Simulation summary

Within MS1, Al$_2$Ta$_3$C (001) [#213] (7.0 Å film) (remark: doubtful: it includes the strain energy of another functional's geometry) is found to have a surface energy of 2.9 J/m2. NiCoTi$_2$Si$_2$ (010) [#26] (6.9 Å film) was studied in HSE (remark: doubtful: it includes the strain energy of another functional's geometry), where its surface energy equals 2.8 J/m2.